Compound  Space group  Theory  Effective mass of electrons [mₑ]
monoclinic ordered In0.5Al0.5Cl3  C2  r2SCAN+D3(BJ)  0.90
orthorhombic ordered ZnS0.25Se0.25Te0.5  Amm2  r2SCAN+SOC  0.15
monoclinic BaSrCdTeO6  Cm  mBEEF  0.36
Tl2H2TeSe  P-1  r2SCAN+D3(BJ)  0.23